DFT results

PBEsol on r2SCAN geometries gives Bi on Sb's site at the coherent twin boundary on (111) in gallium antimonide [F-43m] (ortho-twin, in the 0 charge state) (remark: not checked against measurements) a segregation energy (on the site nearest the fault plane, negative if bound) of -0.009 eV.

r2SCAN+rVV10//rev-vdW-DF2 gives CdCl2-type nickel chloride (remark: not checked against measurements; open d shells are described poorly without a U) a harmonic free energy of formation at 200 °C (from solid Ni and Cl2 gas at 1 bar) of -0.882 eV/atom, a harmonic free energy of formation at 300 °C (from solid Ni and Cl2 gas at 1 bar) of -0.830 eV/atom and a harmonic free energy of formation at 400 °C (from solid Ni and Cl2 gas at 1 bar) of -0.778 eV/atom.

RPBE//rev-vdW-DF2 predicts that CH3CCHCCH on Al/Co-terminated CoAl(110) (remark: the same calculation in rev-vdW-DF2 missed its lab check) has a formation energy (against CH4(g) and H2(g)) of 6.19 eV.

ωB97M-V//r2SCAN+rVV10 gives tetrakis(dimethylamido)zirconium adsorbed on a full inhibitor layer of acetic acid (bound by AcOH + OH* → C2H3O2* + H2O; 3.4 per nm²) on amorphous SiO2 with 4.1 OH per nm² (1.45 nm² cell) (remark: not checked against measurements; one patch of a glass that a learned potential made; the slab has a lower form) a molecular adsorption energy (negative if bound) of -1.18 eV.

binary-encounter-Bethe (BEB) theory on Hartree-Fock orbitals with an ωB97M-V threshold predicts that gaseous AlCl(OiPr) (name: chloro(isopropoxo)aluminium) (remark: not checked against measurements) has a peak total electron-impact ionization cross section of 15.0 Å² and an electron energy at the peak of the ionization cross section of 74 eV.

DFT-r2SCAN predicts that SiGe (F-43m) with Bi on 1.56% of the Ge sites (3.7×10²⁰ cm⁻³) (ordered alloy, periodic array of neutral dopants, at the undoped r2SCAN lattice, no spin-orbit coupling) (remark: the same calculation in HSE06 missed its lab check) has an optical effective mass (undoped host with as many electrons in rigid bands) of 0.333 m_e and a unscreened plasma energy (undoped host with as many electrons in rigid bands) of 1.23 eV.

r2SCAN+rVV10 predicts that the reaction Ta(NtBu)(NMe2)3 → C10H26N4Ta* + H* (by C-H scission; Ta(NtBu)(NMe2)3 = (tert-butylimido)tris(dimethylamido)tantalum) at a full inhibitor layer of butanethiol (bound by BuSH → C4H9* + S* + ½ H2; 2.7 per nm²) on bare W(110) (1.48 nm² cell) has a reacting C-H distance at the transition state of 1.53 Å, a reacting H-W distance at the transition state of 2.16 Å and a reacting C-W distance at the transition state of 3.48 Å.

r2SCAN ΔSCF on r2SCAN+rVV10 geometries gives a surface Ru atom (bonded to 9 Ru, and to 2 C of the adsorbate; level with the adsorbate-free surface's top heavy atom; one of 2 alike) beside intact adsorbed MgCp2 on bare Ru(0001) surface (adsorption density 0.99 nm⁻²) (remark: its lab check passed, but had no case like this; partly dissociated, with a bond stretched by over 18%) a core-level Ru 3d5/2 binding energy (from the Fermi level, calibrated to one measured line) of 279.72 eV, a core-level Ru 3d5/2 binding-energy shift (relative to the substrate's own line) of -0.27 eV, an initial-state part of the Ru 3d5/2 shift (relative to the substrate's own line) of -0.22 eV and a final-state (screening) part of the Ru 3d5/2 shift (relative to the substrate's own line) of -0.05 eV.